Formula; Method; Remark; Result
I-42d CuInSe2(101) with a Pn-3m Cu2O(110) overlayer, coincidence cell 2; r²SCAN+rVV10; -; "interface separation energy 0.807 J/m²; minimum distance across the interface d_min 2.32 Å; interface dipole (ID) -0.333 eV"
Fm-3m PbS(100) with a P-3m1 Co2AlSi2(01-11) overlayer; r²SCAN+rVV10; this method failed a lab check: work of separation; interface separation energy 1.15 J/m²
P63/mmc MgMoN2(0001) with a Fm-3m MgO(100) overlayer, coincidence cell 3; r²SCAN+rVV10; -; "interface separation energy 1.28 J/m²; minimum distance across the interface d_min 1.89 Å; interface dipole (ID) -1.58 eV"
P63/mmc MoSe2(0001) with a Pnma SrH2(001) overlayer; r²SCAN+rVV10; -; "interface separation energy 0.345 J/m²; minimum distance across the interface d_min 2.97 Å; interface dipole (ID) -0.225 eV"
LaOBr homobilayer; r²SCAN+rVV10; -; "separation work 0.401 J/m²; shear stiffness 58.9 GPa/nm; spacing between the closest atomic planes of the two layers 2.13 Å"
P21/c HfO2(11-1) on P-4m2 CdZnTe2(100) [zincblende (110)]; r²SCAN+rVV10; -; "interface separation energy 0.409 J/m²; minimum distance across the interface d_min 1.95 Å; interface dipole (ID) 0.0436 eV"
P63mc CdSe(10-10) with a Pm-3m BaZrO3(100) overlayer; r²SCAN+rVV10; -; "interface separation energy 0.672 J/m²; minimum distance across the interface d_min 2.18 Å; interface dipole (ID) -2.57 eV"
P63mc ZnO(10-10) with a P-3m1 CaZn2As2(10-11) overlayer; r²SCAN+rVV10; -; "interface separation energy 1.13 J/m²; minimum distance across the interface d_min 2.00 Å; interface dipole (ID) -0.442 eV"
Fd-3m YRh2(100) on Pnnm CrB4(101); r²SCAN+rVV10; -; "interface separation energy 3.78 J/m²; minimum distance across the interface d_min 2.07 Å; contact potential difference V_CPD -1.04 eV"
R3m CsGeI3(11-20) on F-43m GaSb(110); r²SCAN+rVV10; -; "interface separation energy 0.378 J/m²; minimum distance across the interface d_min 2.64 Å; interface dipole (ID) -0.681 eV"
R-3m KLaTe2(10-14) with a P2/c ScNbO4(010) overlayer; r²SCAN+rVV10; -; "interface separation energy 1.01 J/m²; minimum distance across the interface d_min 2.57 Å; interface dipole (ID) -0.275 eV"
F-43m CdTe(110) with a Pnma LaFeO3(100) overlayer; r²SCAN+rVV10; -; "interface separation energy 0.657 J/m²; minimum distance across the interface d_min 2.21 Å; interface dipole (ID) -0.505 eV"